Simulation summary

When TiMoS$_{2}$Se$_{2}$ (space group P3m1, No. 156) (-0.5% uniaxial strain along [1-100]) is calculated with PBE+D3(BJ) (remark: doubtful), the density of states within about 0.2 eV of the Fermi level is 0.216 states/eV per atom.